At the PBE+D3(BJ) level, ordered W0.75Mo0.25SeTe0.75S0.25 (Pm, #6) (+2.25% shear strain between [100] and [010]) (remark: doubtful) shows a mean electron mass of 0.46 m_e.
At the GFN1-xTB (tight binding) level, ordered Hf0.25Zr0.25Ti0.5S2 (Pm, #6) (remark: doubtful: it relaxed to a cell whose proportions differ from the given one's by over 8%) shows a volume of 18.6 Å³/atom.
According to GGA-PBEsol, L12 LiAl3 (-0.75% uniaxial strain along [111]) has a lattice constant a of 4.004 Å, a density of 2.273 g/cm³, a mean distance to the nearest neighbour of 2.823 Å, a shortest distance from Li to its first shell of neighbours of 2.823 Å, a longest distance from Li to its first shell of neighbours of 2.840 Å and a mean transverse strain of 0.185 %. Experiment gives unstrained LiAl3 (δ' (L12), Pm-3m) a = 4.01 Å.
According to GGA-PBE, cubic PbTiO3 (started as Pmmm) has an energy of formation of -2.25 eV/atom. Experiment gives PbTiO3 (macedonite, P4mm) a formation enthalpy of -1198.7 kJ/mol, or -2.4847 eV/atom (298.15 K).